When aqueous [TeO(OH)5]⁻ (octahedral, singlet) is calculated with B3LYP-D4/C-PCM with no outer waters, the Te–oxo bond length is 1.851 Å, the shortest distance from Te to a coordinated hydroxide oxygen is 1.999 Å and the length of the longest tellurium–hydroxide bond is 2.021 Å.